Calculated properties

formula  system  method  remark  result
hydrogenated amorphous silicon carbon nitride (SiCN:H) with 39 at.% H (model composition Si<sub>36</sub>N<sub>22</sub>C<sub>28</sub>H<sub>54</sub>)  reaction Si-C + CH3OH → Si-OCH3 + H-C of one molecule with one Si-C bond, transition state for one representative 1.89 Å Si–C bond, attacked Si coordinated by 3 N and 1 C, leaving C by 2 H and 2 Si at 107°, 110° and 115° to that bond  r²SCAN+rVV10  the glass is a bond-switching model  imaginary vibrational frequency with the remaining glass atoms frozen 1164 cm-1; Si···C separation of the attacked centre and the leaving atom 2.31 Å; d(Si–O) between the attacked atom and the O from the molecule 1.90 Å; r(O_mol···H_transferred) 1.21 Å; r(leaving C···transferred H) 1.34 Å
B/P co-doped amorphous silica (3 B and 2 P per 14 Si, Si<sub>28</sub>B<sub>6</sub>P<sub>4</sub>O<sub>75</sub> supercell)  reaction P-O + H2 → P-H + H-O of one molecule with one P-O bond, at one 1.57 Å bond picked for a low product, with the attacked P bonded to 4 O, and the leaving O to 1 P and 1 Si at an angle of 163° to the bond, at the transition state  r²SCAN+rVV10  the glass is a bond-switching model; the highest of 2 saddles; the H passes by way of another atom; a higher saddle may lie on the way  imaginary vibrational frequency with the remaining glass atoms frozen 1462 cm-1; P···O separation of the attacked centre and the leaving atom 1.56 Å; P–H distance (attacked atom to the molecule's attacking atom) 1.86 Å; r(attacking H···transferred H) 1.11 Å; r(leaving O···transferred H) 2.63 Å
SiOCN glass (H atomic fraction 11%, model stoichiometry Si<sub>40</sub>O<sub>40</sub>N<sub>18</sub>C<sub>10</sub>H<sub>14</sub>)  reaction Si-N + H2O → Si-OH + H-N of one molecule with one Si-N bond, at one 1.76 Å bond picked as typical, with the attacked Si bonded to 2 O and 2 N, and the leaving N to 3 Si at angles of 119° and 124° to the bond, at the transition state  r²SCAN+rVV10  the glass is a bond-switching model  imaginary vibrational frequency with the remaining glass atoms frozen 1274 cm-1; Si···N separation of the attacked centre and the leaving atom 2.03 Å; d(Si–O) between the attacked atom and the O from the molecule 1.80 Å; r(O_mol···H_transferred) 1.22 Å; r(leaving N···transferred H) 1.31 Å
amorphous SiO2  reaction Si-O + H2S → Si-SH + H-O of one molecule with one Si-O bond, at one 1.62 Å bond picked as typical, with the attacked Si bonded to 4 O, and the leaving O to 2 Si at an angle of 128° to the bond, at the transition state  r²SCAN+rVV10  a learned potential made the glass  imaginary vibrational frequency with the remaining glass atoms frozen 356 cm-1; Si···O separation of the attacked centre and the leaving atom 1.83 Å; d(Si–S) between the attacked atom and the S from the molecule 2.43 Å; r(S_mol···H_transferred) 1.65 Å; r(leaving O···transferred H) 1.15 Å
hydrogenated amorphous carbon (a-C:H, 36 at.% H, C<sub>96</sub>H<sub>54</sub> cell)  reaction C=C + HF → C(F)-CH of one molecule with one C=C bond, at one 1.32 Å bond picked as typical, with the attacked C bonded to 3 C, and the double bond's other C to 3 C at angles of 116° and 126° to the bond, at the transition state  r²SCAN+rVV10  the glass is a bond-switching model  imaginary vibrational frequency with the remaining glass atoms frozen 703 cm-1; distance from the attacked C to the double bond's other C 1.42 Å; d(C–F) between the attacked atom and the F from the molecule 2.19 Å; r(F_mol···H_transferred) 1.53 Å; distance from the double bond's other C to the transferred H 1.14 Å
amorphous SiC:H with a hydrogen content of 42 at.% (simulation cell Si<sub>40</sub>C<sub>44</sub>H<sub>60</sub>)  reaction Si-CH3 + HF → Si-F + CH4 of one molecule with one Si-CH3 bond, at one 1.89 Å bond picked for a low product, with the attacked Si bonded to 4 C, and the leaving C to 3 H and 1 Si at angles of 104°, 109° and 122° to the bond, at the transition state  r²SCAN+rVV10  the glass is a bond-switching model  imaginary vibrational frequency with the remaining glass atoms frozen 592 cm-1; Si···C separation of the attacked centre and the leaving atom 2.32 Å; d(Si–F) between the attacked atom and the F from the molecule 2.32 Å; r(F_mol···H_transferred) 1.26 Å; r(leaving C···transferred H) 1.25 Å
HfSiO<sub>4</sub> in the amorphous state  reaction Si-O + H2O → Si-OH + H-O of one molecule with one Si-O bond, at one 1.59 Å bond picked for a low transition state, with the attacked Si bonded to 4 O, and the leaving O to 1 Si and 1 Hf at an angle of 117° to the bond, at the transition state  r²SCAN+rVV10  a learned potential made the glass; other bonds change too; the attacked bond doesn't fully break  imaginary vibrational frequency with the remaining glass atoms frozen 53 cm-1; Si···O separation of the attacked centre and the leaving atom 1.68 Å; d(Si–O) between the attacked atom and the O from the molecule 2.17 Å; r(O_mol···H_transferred) 1.96 Å; r(leaving O···transferred H) 0.97 Å
Al<sub>2</sub>O<sub>3</sub> in the amorphous state  reaction Al-O + NH3 → Al-NH2 + H-O of one molecule with one Al-O bond, transition structure for attack on a 1.83 Å bond picked for a low-energy TS, target Al 5-fold coordinated by O, leaving O 3-fold by Al at 118° and 148° to the bond  r²SCAN+rVV10  a learned potential made the glass; other bonds change too  imaginary vibrational frequency with the remaining glass atoms frozen 147 cm-1; Al···O separation of the attacked centre and the leaving atom 3.13 Å; d(Al–N) between the attacked atom and the N from the molecule 1.84 Å; r(N_mol···H_transferred) 1.70 Å; r(leaving O···transferred H) 1.01 Å
amorphous SiOC (9 at.% C, no H, modeled as Si<sub>42</sub>C<sub>10</sub>O<sub>64</sub>)  reaction Si-C + H2O → Si-OH + H-C of one molecule with one Si-C bond, at one 2.05 Å bond picked for a low transition state, with the attacked Si bonded to 2 O and 2 C, and the leaving C to 4 Si at angles of 100°, 101° and 113° to the bond, at the transition state  r²SCAN+rVV10  the glass is a bond-switching model  imaginary vibrational frequency with the remaining glass atoms frozen 215 cm-1; Si···C separation of the attacked centre and the leaving atom 3.03 Å; d(Si–O) between the attacked atom and the O from the molecule 1.81 Å; r(O_mol···H_transferred) 1.00 Å; r(leaving C···transferred H) 1.94 Å
amorphous Si<sub>52</sub>N<sub>56</sub>H<sub>16</sub> (a model of Si-rich SiN:H at 13 at.% H concentration)  reaction Si-N + H2O → Si-OH + H-N of one molecule with one Si-N bond, at one 1.73 Å bond picked as typical, with the attacked Si bonded to 1 H, 2 N and 1 Si, and the leaving N to 3 Si at angles of 108° and 127° to the bond, at the transition state  r²SCAN+rVV10  the glass is a bond-switching model; the attacked bond doesn't fully break  imaginary vibrational frequency with the remaining glass atoms frozen 1092 cm-1; Si···N separation of the attacked centre and the leaving atom 2.02 Å; d(Si–O) between the attacked atom and the O from the molecule 1.78 Å; r(O_mol···H_transferred) 1.15 Å; r(leaving N···transferred H) 1.39 Å
LaAlO<sub>3</sub> in the amorphous state  reaction La-O + NH3 → La-NH2 + H-O of one molecule with one La-O bond, transition structure for attack on a 2.28 Å bond picked for a low-energy TS, target La 6-fold coordinated by O, leaving O 3-fold by La at 103° and 114° to the bond  r²SCAN+rVV10  a learned potential made the glass; other bonds change too; the attacked bond doesn't fully break  imaginary vibrational frequency with the remaining glass atoms frozen 672 cm-1; La···O separation of the attacked centre and the leaving atom 2.43 Å; d(La–N) between the attacked atom and the N from the molecule 2.88 Å; r(N_mol···H_transferred) 1.42 Å; r(leaving O···transferred H) 1.15 Å
organosilica glass (SiCOH) with Si:CH3 = 3:2 (model composition Si<sub>27</sub>C<sub>18</sub>O<sub>45</sub>H<sub>54</sub>)  reaction Si-CH3 + HF → Si-F + CH4 of one molecule with one Si-CH3 bond, in the TS for one 1.83 Å bond picked for low TS energy, with 3 O and 1 C on the attacked Si and 3 H and 1 Si on the leaving C, whose other bonds make 109°, 110° and 113° with the reacting bond  r²SCAN+rVV10  the glass is a bond-switching model  imaginary vibrational frequency with the remaining glass atoms frozen 665 cm-1; Si···C separation of the attacked centre and the leaving atom 2.08 Å; d(Si–F) between the attacked atom and the F from the molecule 1.95 Å; r(F_mol···H_transferred) 1.26 Å; r(leaving C···transferred H) 1.28 Å
amorphous SiO2 with one OH group to six Si (modelled as Si36O75H6)  reaction Si-OH + H2O → Si-OH + H2O of one molecule with one Si-OH bond, at one 1.6 Å bond picked as typical, with the attacked Si bonded to 4 O, and the leaving O to 1 H and 1 Si at an angle of 126° to the bond, at the transition state  r²SCAN+rVV10  the glass is a bond-switching model  imaginary vibrational frequency with the remaining glass atoms frozen 983 cm-1; Si···O separation of the attacked centre and the leaving atom 1.78 Å; d(Si–O) between the attacked atom and the O from the molecule 1.81 Å; r(O_mol···H_transferred) 1.29 Å; r(leaving O···transferred H) 1.14 Å
ZrO<sub>2</sub> in the amorphous state  reaction Zr-O + NH3 → Zr-NH2 + H-O of one molecule with one Zr-O bond, at one 2.18 Å bond picked for a low product, with the attacked Zr bonded to 6 O, and the leaving O to 4 Zr at angles of 100°, 103° and 106° to the bond, at the transition state  r²SCAN+rVV10  a learned potential made the glass; other bonds change too; the attacked bond doesn't fully break  imaginary vibrational frequency with the remaining glass atoms frozen 1245 cm-1; Zr···O separation of the attacked centre and the leaving atom 2.20 Å; d(Zr–N) between the attacked atom and the N from the molecule 2.41 Å; r(N_mol···H_transferred) 1.31 Å; r(leaving O···transferred H) 1.26 Å
Zn<sub>2</sub>SiO<sub>4</sub> in the amorphous state  reaction Zn-O + H2O → Zn-OH + H-O of one molecule with one Zn-O bond, at one 1.96 Å bond picked as typical, with the attacked Zn bonded to 4 O, and the leaving O to 1 Si and 2 Zn at angles of 113° and 121° to the bond, at the transition state  r²SCAN+rVV10  a learned potential made the glass; other bonds change too  imaginary vibrational frequency with the remaining glass atoms frozen 330 cm-1; Zn···O separation of the attacked centre and the leaving atom 2.00 Å; d(Zn–O) between the attacked atom and the O from the molecule 2.06 Å; r(O_mol···H_transferred) 1.12 Å; r(leaving O···transferred H) 1.29 Å
phosphosilicate glass with one P to eight Si (modelled as Si32P4O74)  reaction P-O + H2 → P-H + H-O of one molecule with one P-O bond, at one 1.58 Å bond picked for a low product, with the attacked P bonded to 4 O, and the leaving O to 1 P and 1 Si at an angle of 147° to the bond, at the transition state  r²SCAN+rVV10  the glass is a bond-switching model; the highest of 2 saddles; the H passes by way of another atom; a higher saddle may lie on the way  imaginary vibrational frequency with the remaining glass atoms frozen 1518 cm-1; P···O separation of the attacked centre and the leaving atom 1.58 Å; P–H distance (attacked atom to the molecule's attacking atom) 1.79 Å; r(attacking H···transferred H) 1.06 Å; r(leaving O···transferred H) 2.60 Å
amorphous SiO_x network with stoichiometry x = 1.5 (represented by Si<sub>44</sub>O<sub>66</sub>)  reaction Si-O + HF → Si-F + H-O of one molecule with one Si-O bond, at one 1.65 Å bond picked for a low transition state, with the attacked Si bonded to 3 O and 1 Si, and the leaving O to 2 Si at an angle of 136° to the bond, at the transition state  r²SCAN+rVV10  the glass is a bond-switching model; the highest of 2 saddles  imaginary vibrational frequency with the remaining glass atoms frozen 173 cm-1; Si···O separation of the attacked centre and the leaving atom 1.83 Å; d(Si–F) between the attacked atom and the F from the molecule 2.07 Å; r(F_mol···H_transferred) 1.41 Å; r(leaving O···transferred H) 1.05 Å
Na<sub>2</sub>Si<sub>2</sub>O<sub>5</sub> in the amorphous state  reaction Si-O + H2O → Si-OH + H-O of one molecule with one Si-O bond, at one 1.56 Å bond picked as typical, with the attacked Si bonded to 4 O, and the leaving O to 1 Si and 3 Na at angles of 112°, 113° and 144° to the bond, at the transition state  r²SCAN+rVV10  a learned potential made the glass; other bonds change too; the attacked bond doesn't fully break  imaginary vibrational frequency with the remaining glass atoms frozen 447 cm-1; Si···O separation of the attacked centre and the leaving atom 1.65 Å; d(Si–O) between the attacked atom and the O from the molecule 2.26 Å; r(O_mol···H_transferred) 1.30 Å; r(leaving O···transferred H) 1.10 Å
organosilicate glass (SiCOH) with CH3/Si = 1/3 (Si<sub>30</sub>C<sub>10</sub>O<sub>55</sub>H<sub>30</sub> model)  reaction Si-O + H2 → Si-H + H-O of one molecule with one Si-O bond, at one 1.63 Å bond picked for a low product, with the attacked Si bonded to 3 O and 1 C, and the leaving O to 2 Si at an angle of 145° to the bond, at the transition state  r²SCAN+rVV10  the glass is a bond-switching model  imaginary vibrational frequency with the remaining glass atoms frozen 716 cm-1; Si···O separation of the attacked centre and the leaving atom 1.93 Å; Si–H distance (attacked atom to the molecule's attacking atom) 1.68 Å; r(attacking H···transferred H) 1.18 Å; r(leaving O···transferred H) 1.09 Å
F-doped silicon oxide (SiOF) with 7 at.% F (amorphous Si<sub>36</sub>F<sub>8</sub>O<sub>68</sub> model)  reaction Si-F + H2O → Si-OH + HF of one molecule with one Si-F bond, at one 1.59 Å bond picked for a low transition state, with the attacked Si bonded to 1 F and 3 O, and the leaving F to 1 Si, at the transition state  r²SCAN+rVV10  the glass is a bond-switching model  imaginary vibrational frequency with the remaining glass atoms frozen 373 cm-1; Si···F separation of the attacked centre and the leaving atom 2.14 Å; d(Si–O) between the attacked atom and the O from the molecule 1.71 Å; r(O_mol···H_transferred) 1.06 Å; r(leaving F···transferred H) 1.36 Å
amorphous Hf2Si2O5N2  reaction Hf-O + H2O → Hf-OH + H-O of one molecule with one Hf-O bond, at one 1.89 Å bond picked as typical, with the attacked Hf bonded to 3 O and 2 N, and the leaving O to 1 Si and 1 Hf at an angle of 157° to the bond, at the transition state  r²SCAN+rVV10  a learned potential made the glass; the attacked bond doesn't fully break  imaginary vibrational frequency with the remaining glass atoms frozen 199 cm-1; Hf···O separation of the attacked centre and the leaving atom 2.11 Å; d(Hf–O) between the attacked atom and the O from the molecule 2.06 Å; r(O_mol···H_transferred) 1.85 Å; r(leaving O···transferred H) 0.99 Å
Si<sub>32</sub>C<sub>16</sub>O<sub>48</sub>H<sub>32</sub> model of organosilicate glass (SiCOH) in which one bridge in four is CH<sub>2</sub>  reaction Si-O + HCl → Si-Cl + H-O of one molecule with one Si-O bond, saddle-point geometry for one typical bond, originally r(Si–O) = 1.62 Å, θ(Si–O–Si) = 144°, CN(attacked Si) = 4 O, CN(leaving O) = 2 Si  r²SCAN+rVV10  the glass is a bond-switching model; the attacked bond doesn't fully break  imaginary vibrational frequency with the remaining glass atoms frozen 72 cm-1; Si···O separation of the attacked centre and the leaving atom 1.96 Å; d(Si–Cl) between the attacked atom and the Cl from the molecule 2.25 Å; r(Cl_mol···H_transferred) 2.39 Å; r(leaving O···transferred H) 0.98 Å
Si<sub>2</sub>N<sub>2</sub>O in the amorphous state  reaction Si-O + HCl → Si-Cl + H-O of one molecule with one Si-O bond, at the transition state for one 1.63 Å bond selected for low TS energy, attacked Si coordinated to 3 O and 1 N, leaving O to 2 Si at 122° to that bond  r²SCAN+rVV10  a learned potential made the glass; the attacked bond doesn't fully break  imaginary vibrational frequency with the remaining glass atoms frozen 700 cm-1; Si···O separation of the attacked centre and the leaving atom 1.75 Å; d(Si–Cl) between the attacked atom and the Cl from the molecule 2.54 Å; r(Cl_mol···H_transferred) 1.50 Å; r(leaving O···transferred H) 1.27 Å
borosilicate glass (Si<sub>30</sub>B<sub>8</sub>O<sub>72</sub> model, Si:B = 15:4)  reaction B-O + HF → B-F + H-O of one molecule with one B-O bond, at one 1.37 Å bond picked for a low transition state, with the attacked B bonded to 3 O, and the leaving O to 1 B and 1 Si at an angle of 124° to the bond, at the transition state  r²SCAN+rVV10  the glass is a bond-switching model  imaginary vibrational frequency with the remaining glass atoms frozen 862 cm-1; B···O separation of the attacked centre and the leaving atom 1.54 Å; d(B–F) between the attacked atom and the F from the molecule 1.71 Å; r(F_mol···H_transferred) 1.15 Å; r(leaving O···transferred H) 1.24 Å